Task: estimate the r²SCAN result for rhombohedral LuSF (No. 166) (+1.12% [0001]/[11-20] shear strain).
Answer: hole conductivity effective mass (directional harmonic mean) 0.551 m_e, strain energy 0.220 meV per atom and shear stress component 0.342 GPa

Q: What does revTPSS give for tetragonal Pb2HfNbSe6 (No. 123)?
A: The E_f is -0.55 eV/atom.

Q: What does SevenNet-l3i5 (machine-learned potential) give for FePd (R-3m)?
A: The frequency of the lowest Γ-point optical mode (negative values denote imaginary frequencies) is 102.6 cm^-1.

Q: What does MACE-MPA-0 (machine-learned potential) give for trigonal NaAlW2O8 (No. 164)?
A: The C44 is 8.63 GPa, the Poisson's ratio from the Hill-averaged bulk and shear moduli is 0.320, the longitudinal sound speed in the polycrystalline material is 3.885 km s⁻¹, the transverse sound velocity v_t of the polycrystalline aggregate is 1.999 km s⁻¹ and the θ_D from the mean sound velocity is 268.3 K.

Q: What does MS0 give for tetragonal CuCd2InSe4 (No. 121)?
A: The average volume per atom is 26.7 A^3/atom.

Q: What does GGA-PBEsol give for monoclinic Ag4Hf2Se5S (No. 6) (remark: doubtful)?
A: The hole conductivity effective mass (directional harmonic mean) is 0.464 m_e.

Q: What does PET-OMat-S (machine-learned potential) give for orthorhombic ZrMoWN3 (No. 44)?
A: The frequency of the lowest Γ-point optical mode (negative values denote imaginary frequencies) is -306.8 cm^-1.

Q: What does TM give for hexagonal CS2 (No. 194)?
A: The electronic density of states near the Fermi level (within about 0.2 eV) is 0.559 states/eV per atom.

Q: What does DFT-LDA give for cubic MgTiFe4 (No. 216) ([111] axis strained by +1%, remaining dimensions unchanged)?
A: The electronic density of states near the Fermi level (within about 0.2 eV) is 0.779 states/eV per atom, the spin polarization near the Fermi level is 5.43 %, the maximum site-projected spin moment is 1.368 Bohr magnetons, the E_MCA (positive: easy axis, negative: easy plane) is -0.001 meV per atom, the magneto-crystalline anisotropy energy (MAE) per volume (positive values favour an easy axis) is -0.012 MJ/m³ and the orbital contribution to the magnetic moment of the most magnetic element is 0.037 Bohr magnetons.

Q: What does B3PW91 give for tetragonal Hf2SnGeO8 (No. 119)?
A: The calculated smallest valence-to-conduction band gap at the same k-point is 5.329 eV.

Task: estimate the r2SCAN+rVV10 result for tetragonal CuSn3O4 (No. 99) (-1% (001) biaxial strain).
Answer: unit-cell parameter a 3.760 angstrom, lattice constant c 18.15 angstrom, density ρ 6.262 g/cm^3, mean distance to the closest neighbouring atom 2.100 angstrom, shortest Cu–X distance (X in the first shell) 1.915 angstrom and longest Cu–neighbour distance in the first coordination sphere 1.926 angstrom

Q: What does PET-MAD-S 1.6 (machine-learned potential) give for hexagonal Ta2SC (No. 194) (remark: without LO-TO splitting)?
A: The highest Γ-point phonon frequency is 666 cm^-1.

Q: What does PET-OMAD-S (machine-learned potential) give for Nb2PtPd3 (Pmm2)?
A: The isotropic shear modulus μ (Hill approximation) is 86.41 GPa, the VRH Young's modulus is 228.2 GPa, the Poisson's ratio from the Hill-averaged bulk and shear moduli is 0.321, the longitudinal sound speed in the polycrystalline material is 5.088 km s⁻¹, the transverse sound velocity v_t of the polycrystalline aggregate is 2.614 km s⁻¹ and the θ_D from the mean sound velocity is 350.9 K.

Task: estimate the PET-MAD-S 1.6 (machine-learned potential) result for trigonal MgHg4Zn3S8 (No. 156).
Answer: C44 16.30 GPa, Poisson's ratio from the Hill-averaged bulk and shear moduli 0.360, longitudinal sound speed in the polycrystalline material 3.870 km s⁻¹, transverse sound velocity v_t of the polycrystalline aggregate 1.808 km s⁻¹ and θ_D from the mean sound velocity 212.9 K

Task: estimate the GAM result for rhombohedral In3Al2N2P3 (No. 160) (-3% biaxial strain parallel to (0001), zero out-of-plane strain).
Answer: strain energy 24.21 meV per atom and mean in-plane stress σ_∥ (positive = tensile) -6.843 GPa

Task: estimate the MACE-MPA-0 (machine-learned potential) result for tetragonal Mg2Cd2S3Se (No. 123).
Answer: frequency of the lowest Γ-point optical mode (negative values denote imaginary frequencies) 44.27 cm^-1

Q: What does PET-MAD-S 1.6 (machine-learned potential) give for rhombohedral In6Al2Sb3As5 (No. 160) (pressurized to 1 GPa)?
A: The average volume per atom is 28.8 A^3/atom.

Q: What does HSE give for Ir2PtCu (P4/mmm)?
A: The average volume per atom is 13.8 A^3/atom.

Task: estimate the MACE-MPA-0 (machine-learned potential) result for Pd3Cu2 (R-3m).
Answer: isotropic shear modulus μ (Hill approximation) 52.51 GPa, VRH Young's modulus 140.3 GPa, C11 230.0 GPa, C12 106.9 GPa, C13 90.70 GPa and C33 250.0 GPa

Task: estimate the MS0 result for monoclinic SnCd2STe2 (No. 12) (remark: doubtful: it includes the strain energy of another functional's geometry).
Answer: E_f -0.30 eV/atom

Task: estimate the EAM (force field) result for monoclinic Pt2Pd5 (No. 12) (-2% (001) biaxial strain).
Answer: average volume per atom 14.5 A^3/atom

Task: estimate the HSE result for rhombohedral Sn3Te2Se (No. 155).
Answer: electronic density of states near the Fermi level (within about 0.2 eV) 0.286 states/eV per atom

Q: What does HSE give for trigonal Ta3CrAl2C2 (No. 156) (+3% biaxial strain parallel to (0001), zero out-of-plane strain)?
A: The electronic density of states near the Fermi level (within about 0.2 eV) is 0.304 states/eV per atom, the strain energy is 34.87 meV per atom and the mean in-plane stress σ_∥ (positive = tensile) is 12.61 GPa.

Q: What does DFT-LDA give for Cr2NiPt5 (I4/mmm)?
A: The electronic density of states near the Fermi level (within about 0.2 eV) is 1.316 states/eV per atom, the spin polarization near the Fermi level is 62.49 % and the maximum site-projected spin moment is 2.586 Bohr magnetons.

Q: What does r²SCAN give for YAl2BP4 (Imm2)?
A: The average volume per atom is 20.3 A^3/atom.

Q: What does r²SCAN give for trigonal BaRhTeO6 (No. 149)?
A: The unit-cell parameter a is 5.235 angstrom, the lattice constant c is 5.804 angstrom, the density ρ is 5.592 g/cm^3 and the mean distance to the closest neighbouring atom is 2.031 angstrom.

Task: estimate the GGA-PBEsol result for tetragonal FeIr2Zn (No. 123) (+1% (001) biaxial strain).
Answer: unit-cell parameter a 2.743 angstrom, lattice constant c 7.027 angstrom, density ρ 15.88 g/cm^3, mean distance to the closest neighbouring atom 2.585 angstrom, shortest Zn–X distance (X in the first shell) 2.683 angstrom and longest Zn–neighbour distance in the first coordination sphere 2.743 angstrom

Q: What does PET-OMat-S (machine-learned potential) give for orthorhombic TiWAs2 (No. 26)?
A: The bulk modulus K is 142 GPa.

Task: estimate the r2SCAN+rVV10 result for trigonal PbAg2C2O6 (No. 147).
Answer: average volume per atom 14.0 A^3/atom

Task: estimate the HSE result for monoclinic Tl5HF4 (No. 12).
Answer: calculated smallest valence-to-conduction band gap at the same k-point 2.188 eV

Task: estimate the GGA-PBEsol result for orthorhombic NiCu6 (No. 69).
Answer: frequency of the lowest Γ-point optical mode (negative values denote imaginary frequencies) -58.18 cm^-1

Task: estimate the HSE12 result for hexagonal La5ZnPb3 (No. 193) (+1.6% (0001) biaxial strain).
Answer: electronic density of states near the Fermi level (within about 0.4 eV) 0.740 states/eV per atom